Simulation summary

crystal & space group & functional & Hill-averaged shear modulus G$_H$ [GPa] & Hill Young's modulus E$_H$ [GPa] & largest normal-mode wavenumber at the simulation cell's Brillouin-zone center [cm-1] & Poisson's ratio (Voigt–Reuss–Hill average) & aggregate compressional wave velocity V$_P$ [km/s] & aggregate shear-wave velocity V$_S$ [km/s] \\
\hline
Rb$_2$CaClI$_3$ & No. 71 & MACE-MPA-0 (machine-learned potential) & 5.88 & 15.30 & 237.5 & 0.302 & 2.508 & 1.337 \\